Within r2SCAN on r2SCAN+rVV10 geometries, a surface Si atom (bonded to 3 Si, and to O of the adsorbate; 3.1 Å below the adsorbate-free surface's top heavy atom; one of 4 alike) beside reacted RuO4 (split into Ru (on Si) and 4 × O (on Si)) on chlorine-passivated Si(100)-2×1 surface with a single Cl on every dimer atom (coverage 0.85 per nm²) (remark: other products may be lower) is found to have an atoms-in-molecules (AIM) charge on Si in the ground state of 0.56 e, a net Bader charge of the core-ionized silicon atom, core-hole charge included of -0.43 e and an initial-state Si 2p3/2 CLS range over like atoms (max − min) of 0.11 eV.
atomic F adsorbed on Si-terminated RhSi(011) (MnP structure type, axes b < a < c) (1.58 nm² cell) was studied in r2SCAN+rVV10//rev-vdW-DF2 (remark: not checked against measurements; the surface itself rearranges; at best metastable in rev-vdW-DF2; lies above a mixture of thinner and denser layers in rev-vdW-DF2; may be far too high, as forms that rebuild the surface were set aside), where its average formation energy per adsorbate at a coverage of 13.9 nm⁻², relative to gas-phase F2 equals -3.71 eV and its average formation energy per adsorbate at a coverage of 15.2 nm⁻², relative to gas-phase F2 equals -3.64 eV.
wurtzite GaN with substitutional Mg on 6.25% of cations, charge-compensated by N vacancies on 2.08% of the N sublattice (stress-free, one quasi-random Ga45Mg3N47 cell) was studied in r2SCAN+rVV10 (remark: not checked against measurements), where its a lattice parameter equals 3.196 Å and its unit-cell parameter c equals 5.187 Å.
the gas-phase dissociative ionization e⁻ + SnMeI → SnMe⁺ + I + 2 e⁻ was studied in CCSD(T)//ωB97X-D3(BJ) (remark: not checked against measurements), where its thermodynamic threshold (T = 0 K) equals 9.52 eV.
solid Cu(C14H28N3OS)2 (C14H28N3OS has SMILES CC(C)N(C(=O)N=C([S-])N(C(C)C)C(C)C)C(C)C) (molecular crystal, space group P-1, 1 formula unit per primitive cell) was studied in rev-vdW-DF2 (remark: this method missed its lab check on differences between like compounds; probably too high, as the crystal has no thermal expansion or disorder; a very soft mode may overstate the entropy and pressure), where its S_gas − S_solid at 298 K and 1 bar equals 336 J/(mol K).
the aqueous cleavage of the Si-O bond of SiF2-O in the ring SiF2O(SiH2O)4 (a cluster model of SiO2) by OH⁻ (3 further explicit waters, etchant at 1 mol/L, associative path) was studied in ωB97M-V/SMD//B3LYP-D4 (remark: this method missed its lab check), where its ΔG‡ at 25 °C (maximum rise in G from the reactants or any prior minimum) equals 66.3 kJ/mol and its log10(k_Eyring/s⁻¹) per bond at 25 °C with 1 mol/L etchant equals 1.2.
The reaction Ta-N + H2O → Ta-OH + H-N of one molecule with one Ta-N bond in amorphous Ta3N5 (at one 2.06 Å bond picked for a low transition state, with the attacked Ta bonded to 6 N, and the leaving N to 3 Ta at angles of 103° and 119° to the bond) was studied in transition-state theory on r2SCAN+rVV10 (remark: not checked against measurements; a learned potential made the glass; other bonds change too; the search is unsure in glasses with a metal; the attacked bond doesn't fully break; no tunnelling or back reaction), where its common logarithm of the rate per bond in s⁻¹ at sorption equilibrium with 1 bar of gas at 400 °C equals 7.3 and its common logarithm of the rate per bond in s⁻¹ at sorption equilibrium with 1 bar of gas at 900 °C equals 6.4.
Lead substituting for gallium (Pb_Ga) in gallium nitride (charge +1, no free-carrier scattering, 1e20 defects/cm³, averaged over directions) was studied in HSE06 (partly with r2SCAN force constants) + T-matrix and Boltzmann transport (remark: the same calculation in r2SCAN missed its lab check on dopants that give free carriers; the defect's scattering is probably a little low; from a small supercell, whose images affect the defect strongly), where its lattice thermal conductivity at 300 K with defect scattering from force-constant changes only equals 188 W/m-K.
Titanium substituting for aluminum (Ti_Al) in Mo3Al intermetallic in Pm-3n was studied in r2SCAN + defect scattering theory (remark: not checked against measurements), where its specific residual resistivity (dilute limit) equals 15.6 μΩ cm per at.%.
Within PBEsol, CaZrO3 perovskite ((001) film at -3% biaxial strain, space group P21/m) (remark: not checked against measurements) is found to have a calculated energy band gap of 3.98 eV.
Within r2SCAN+rVV10, wurtzite Al0.75Sc0.25N with Ca on 2.08% of the cation sites and Hf on 2.08% of the cation sites (stress-free, one quasi-random Al34Sc12HfCaN48 cell, single domain) (remark: not checked against measurements) is found to have an elastic tensor component C11 of 317 GPa, an elastic tensor component C12 of 146 GPa, an elastic tensor component C13 of 129 GPa, an elastic tensor component C33 of 242 GPa and an elastic tensor component C44 of 101 GPa.
Within HSE06 (partly with r2SCAN force constants) + T-matrix and Boltzmann transport, arsenic substituting for nitrogen (As_N) in aluminum nitride (charge +2, 2 unpaired electrons, no free-carrier scattering, 1e20 defects/cm³, 300 K, relaxation-time approximation) (remark: the same calculation in r2SCAN missed its lab check on dopants that give free carriers; the defect's scattering is probably a little low; leaves out scattering by the defect's spin or reorientation; rough, as its electronic state depends on the k-points) is found to have a frequency at which the cumulative κL reaches 50% of its total of 6.3 THz and a mean free path below which phonons carry 50% of the heat of 38 nm.
Within r2SCAN, interstitial H in a non-crystalline In-Ga-Zn mixed oxide (In:Ga:Zn = 2:2:1 by moles of metal) (charge -1, as a hydroxyl whose O is bonded to Ga at 2.07 Å, In at 2.27 Å, In at 2.35 Å, with the next O 2.16 Å from H) (remark: a learned potential made the glass; this method's wavenumbers just missed their lab check) is found to have an O-H stretching vibration wavenumber without anharmonic correction of 3690 cm-1, a r(O–H) of 0.969 Å and a Bader charge of the hydrogen atom of 0.58 e.
Within optB88-vdW//rev-vdW-DF2, the decomposition of SiH3Cl* to SiH2Cl* + H* over silicon-terminated tetragonal MoSi2(112) with preadsorbed fluorine (14.5 atoms/nm²) (1.24 nm² cell) (remark: the same calculation in rev-vdW-DF2 missed its lab check on clean surfaces' barriers; the layer has a lower arrangement that the search missed; the surface itself rearranges; the layer rearranges into a higher form than its reference, and a lower one may exist; may include a further rebuilding of the surface; it binds differently on the clean surface) is found to have a transition-state energy relative to that on the clean surface, both referenced to the gas phase of 0.97 eV.
Within ωB97M-V//ωB97X-D3(BJ), CF3⁻ formation from In(CF3)2 by gas-phase DEA with loss of neutral In(CF3) (remark: not checked against measurements) is found to have a thermodynamic threshold (T = 0 K) of -0.91 eV.
gaseous MgF⁺ (singlet, cation of: magnesium monofluoride) was studied in ωB97X-D3(BJ), where its Hirshfeld charge on Mg equals 1.37 e and its Hirshfeld charge on F equals -0.37 e.
Within transition-state theory on optB88-vdW//r2SCAN+rVV10, the reaction Ta(NMe2)5 → C10H29N5Ta* + H* (by C-H scission; Ta(NMe2)5 = pentakis(dimethylamido)tantalum) at a full inhibitor layer of acetic acid (bound by AcOH → C2H3O2* + ½ H2; 6.7 per nm²) on pristine Cu(111) (1.48 nm² cell, gas at 10 Pa) (remark: not checked against measurements; a higher saddle may lie on the way; a product has no bond to the surface, and might desorb; assumes that the H is carried off; the inhibitors move aside, over an unknown barrier; with estimated vibrations) is found to have a lg(r_net / s⁻¹) per site, competing pathways excluded, T = 150 °C of -25.9, a lg(r_net / s⁻¹) per site, competing pathways excluded, T = 250 °C of -21.3 and a lg(r_net / s⁻¹) per site, competing pathways excluded, T = 350 °C of -18.1.
Within r2SCAN on r2SCAN+rVV10 geometries, a C atom (bonded to 3 H and C; one of 3 alike) of gaseous tris(methylcyclopentadienyl)yttrium (Y(MeCp)3) (isolated molecule) is found to have an atoms-in-molecules (AIM) charge on C in the ground state of 0.03 e and a net Bader charge of the core-ionized carbon atom, core-hole charge included of -1.11 e.
TiO2 in the rutile structure with Hf occupying 1 of the Ti sites in 8 formula units (stress-free, space group C2/m, the ideal rutile cell's axes a ≤ b, single domain at 0 K and fixed strain) was studied in LDA (remark: the same calculation in r2SCAN+rVV10 missed its lab check; undoped rutile TiO2 comes out much too soft), where its directionally averaged static relative permittivity εr equals 188, its static dielectric constant along a equals 170, its static dielectric constant along b equals 170 and its total (ionic + electronic) dielectric constant in the c direction equals 223.
Within ωB97M-V/SMD//B3LYP-D4 with 12 explicit outer waters, the aqueous half-reaction [Cu(C3H6NO3)(H2O)4]⁺ + e⁻ ⇌ [Cu(C3H6NO3)(H2O)2] + 2 H2O (ligand, in any protonation state: L-serinate) (remark: the method's mean absolute error on like measurements is 0.19 V) is found to have a standard electrode potential relative to the standard hydrogen electrode (SHE) of -0.05 V.
Within r2SCAN+rVV10, wurtzite-type ZnO with magnesium substituted on 33.3% of the cation sites (stress-free, one quasi-random Zn32Mg16O48 cell, uniform polarization reversal through the layered hexagonal structure) (remark: not checked against measurements) is found to have an energy barrier for polarization reversal of 51.2 meV per formula unit and an energy of the polarization-reversed state with respect to the starting state, for a fixed dopant arrangement of -0.1 meV per formula unit.
Within r2SCAN on r2SCAN+rVV10 geometries, an N atom (bonded to 2 C and Ta; one of 5 alike) of intact adsorbed Ta(NMe2)5 on Ru(0001)-p(2×2)-O (θ = 1/4, hcp sites) (coverage 0.99 per nm²) is found to have an atoms-in-molecules (AIM) charge on N in the ground state of -1.29 e and an initial-state N 1s CLS range over like atoms (max − min) of 0.55 eV.
Within optB88-vdW//rev-vdW-DF2, the reaction Ir(MeCp)(cod)* + H* → Ir(cod)* + MeCpH* on Ir(211) (MeCpH: 1-methylcyclopentadiene, cod: 1,5-cyclooctadiene) (remark: the same calculation in rev-vdW-DF2 missed its lab check; a much lower path may exist) is found to have an activation energy relative to the separately adsorbed reactants of 1.42 eV.
Within transition-state theory on r2SCAN+rVV10, the reaction SiH2CH3* → SiH* + CH4(g) (elimination from an adsorbed fragment; the group's CH3 leaves with one of its own H atoms) at the two atoms of one dimer (Ge-SiH2CH3 and Ge-H) on hydrogen-passivated (2×1) reconstruction of the silicon (001) surface, outside the reaction site (2.36 nm² cell) (remark: not checked against measurements) is found to have a log₁₀ of the first-order rate constant for barrier crossing at 400 °C, in s⁻¹ of -7.3, a log₁₀ of the first-order rate constant for barrier crossing at 600 °C, in s⁻¹ of -2.6, a log₁₀ of the first-order rate constant for barrier crossing at 800 °C, in s⁻¹ of 0.4 and a log₁₀ of the first-order rate constant for barrier crossing at 1000 °C, in s⁻¹ of 2.4.